With ωB97X-D3(BJ), we obtain for gaseous SbMe2(OiPr)⁻ (doublet, anion of: isopropoxodimethylantimony) (remark: the ion is at best metastable) a Hirshfeld charge of the antimony atom of -0.02 e, a Hirshfeld charge q(CH3) of each methyl ligand of -0.21 e, a q_Hirshfeld(OiPr) of -0.55 e, a Hirshfeld spin population on the Sb atom of 0.70, a spin population (Hirshfeld) of each Me ligand of 0.06 and a Hirshfeld spin population of the OiPr group of 0.18.